vdW-DF-cx run on intermetallic TaRu3 [P63/mmc, #194], (0001) slab, 8.7 Å thick finished: work function = 4.7 eV
PET-OMat-S (machine-learned potential) run on vanadium(III) oxyfluoride [P41212, #92] finished: volume = 12 Å³/atom
rev-vdW-DF2 run on PtSeS [P3m1, #156] finished: density of states within about 0.4 eV of the Fermi level = 0.225 states/eV per atom, energy of mixing from PtSe2 and PtS2 in the P-3m1 structure = 11.59 meV/atom
PBEsol run on titanium(IV) oxide-B, Bi on the Ti site (5-fold site), on 1 of 12 sublattice sites finished: computed gap between filled and empty levels = 0.070 eV
r2SCAN run on francium potassium silver telluride FrKAg2Te2 [P-3m1, #164], Bi on the Te site, on 1 of 8 sublattice sites finished: substitution energy = 2.0 eV
LDA run on yttrium nickel zinc silicide YNiZnSi2 [I-4m2, #119], (100) slab, 7.8 Å thick (remark: doubtful: it includes the strain energy of another functional's geometry) finished: surface energy = 2.0 J/m2
r2SCAN run on intermetallic Co2Ni7, (11-20)-cut slab, ≈8-Å-thick layer, film plane {211} in the underlying cubic frame finished: work function = 4.6 eV
HSE06 run on intermetallic W8Cr [I4/mmm, #139], (100) slab, 9.4 Å thick finished: computed band gap = 0.0 eV